Calculated properties

| Formula | Space group | Case | Method | Magnetic moment [μB per atom] |
|---|---|---|---|---|
| Co5Ni | #123 | - | r²SCAN+rVV10 | 1.67 |
| CoPt8 | I4/mmm | +0.75% biaxial strain in the (001) plane | PBEsol | 0.44 |